At the PBEsol level, the (100) facet of PtNiGe2 (platinum nickel germanide) (Pmn2_1) (3.6 Å film) shows a surface energy of 1.2 J/m².

According to PBE, a neutral Mg vacancy in MgZnO2 (P-4m2) (32-atom cell) has a mean outward shift of the defect site's first shell of neighbours of 0.232 Å and a largest shift of a host atom of 0.237 Å.

According to LDA, B2SbAs (P-4m2) has a shear modulus (Hill average) of 109.5 GPa, a Young's modulus (Hill average) of 253.4 GPa, a Poisson's ratio (Hill average) of 0.157, a longitudinal speed of sound in a polycrystal of 6.739 km/s, a transverse speed of sound in a polycrystal of 4.299 km/s and an elastic Debye temperature of 566.7 K.

At the revPBE level, a L10 TiGa(110) slab (21.6 Å film) shows a density of states within about 0.2 eV of the Fermi level of 0.800 states/eV per atom.

According to r2SCAN, neutral antisite Si on the N sublattice (Si(N)) (site 2 of 4) in MgZnSi2N4 (P2_1) (32-atom cell) has a net spin moment of the cell of 1 μB and a largest spin moment on one atom of 0.153 μB.

According to PBEsol, B at the C position (B(C)) (next to 6 W) in TiW3C2N2 (P3m1) (1 in 8) has a density of states within about 0.4 eV of the Fermi level of 0.295 states/eV per atom.

According to PBE, chalcopyrite CuInSe2 (I-42d) has a lattice constant a of 5.869 Å, a lattice constant c of 11.81 Å, a density of 5.492 g/cm³, a mean distance to the nearest neighbour of 2.498 Å and a shortest distance between two atoms of 2.444 Å. In the lab, it shows a = 5.77, c = 11.54 Å (chalcopyrite) and a density of 5.77 g/cm³ (chalcopyrite).

According to PBEsol, the neutral Sr vacancy (V(Sr)) in cubic perovskite SrTiO3 (35-atom cell) (remark: doubtful: the moment doesn't fit the electron count, so bands are partly filled on this k-mesh) has a net spin moment of the cell of 0.899 μB and a largest spin moment on one atom of 0.047 μB.

At the PBE0@PBE level, a zincblende ZnS(110) slab (F-43m) (11.4 Å film) shows a calculated band gap of 4.3 eV. In the lab, bulk ZnS (sphalerite, F-43m) shows a band gap of 3.6 eV (at Γ).

According to LDA, the (0001) facet of Ni2In3 intermetallic (P-3m1) (10.5 Å film) has a density of states within about 0.2 eV of the Fermi level of 0.469 states/eV per atom.

At the r2SCAN level, the (010) facet of TiCoSi4 (titanium cobalt silicide) (Amm2) (5.2 Å film) shows a density of states within about 0.2 eV of the Fermi level of 0.442 states/eV per atom.

At the LDA level, Si3GeN4O2 (P1) shows a mean distance from Ge to its 4 nearest neighbours of 1.797 Å.

According to LDA, EuAl4 intermetallic (I4/mmm) has a largest spin moment on one atom of 6.721 μB.

At the PBE level, the neutral As vacancy (V(As)) (next to 1 Al and 3 Ga) in GaAl2PAs2 (P3m1) (24-atom cell) (remark: doubtful) shows a net spin moment of the cell of 0.150 μB and a largest spin moment on one atom of 0.015 μB.

At the PBE+D3(BJ) level, InGaSeTe (P3m1) shows a calculated gap between filled and empty levels of 0.048 eV.

According to r2SCAN, a sheet of MnP2SnSe6 has an ionization potential of 5.1 eV.